- MgCp2 adsorbed on Si(111), with one H on each top Si atom, coverage 0.87 per nm², intact: rev-vdW-DF2//r²SCAN+rVV10 (remark: not checked against measurements) adsorption energy (negative if bound) -0.37 eV
- CH3F adsorbed on amorphous SiO2 with 4.1 OH per nm², coverage 0.69 per nm², intact: r²SCAN+rVV10 (remark: this method missed its lab check; one small patch, and a learned potential made the glass; the surface is metastable, as it has a lower form) adsorption energy (negative if bound) -0.53 eV